DFT results

a-InGaZnO$_{4}$ at a low density of 5.53 g/cm³, In atom (bonded to 5 O; to 6 O without the defect; 2.47 Å from the defect) at an O vacancy (charge +2; the missing O was bonded to 2 In and 1 Ga; nearest metals In at 2.5 Å, Ga at 3.0 Å, In at 3.0 Å, Zn at 3.1 Å and In at 3.3 Å) by r2SCAN (remark: such values missed their lab check, which had only other elements; a learned potential made the glass) => C_Q(¹¹⁵In) 247 MHz, quadrupole asymmetry parameter η 0.23